{"formula": "ScInSiGeO₇", "sg": "P1, #1", "xc": "HSE03", "calculated largest energy gap near the Fermi level [eV]": 4.912, "calculated gap between the highest occupied and lowest unoccupied levels [eV]": 4.912}
{"formula": "NaInSe₂", "sg": "R-3m, #166", "xc": "PBE+D3", "calculated largest energy gap near the Fermi level [eV]": 1.134, "calculated gap between the highest occupied and lowest unoccupied levels [eV]": 1.134}
{"formula": "InGaSSe", "sg": "R3m, #160", "case": "freestanding sheet, 1 layer", "xc": "LDA", "remark": "doubtful", "IP [eV]": 6.06}
{"formula": "anti-PbCl2-type cesium selenide(0 0 1)", "case": "5.3 Å film", "xc": "CHGNet 0.3.0 (machine-learned potential)", "E_surf [J/m^2]": 0.01}
{"formula": "rock salt strontium oxide(0 0 1)", "case": "15.6 Å film", "xc": "HSE06", "calculated energy gap [eV]": 3.41, "expt.": "bulk SrO (NaCl type, Fm-3m): band gap 6.0 eV (approximate)"}
{"formula": "SrPbF₄(11-20)", "sg": "R-3m, #166", "case": "4.1 Å film", "xc": "PBE", "IP [eV]": 6.46}
{"formula": "CoPdSi₂", "sg": "P2₁, #4", "xc": "SevenNet-0 (machine-learned potential)", "B0 [GPa]": 181}
{"formula": "Ga2AlZn", "sg": "Cm", "xc": "PBE", "volume per atom [Å^3/atom]": 18.8}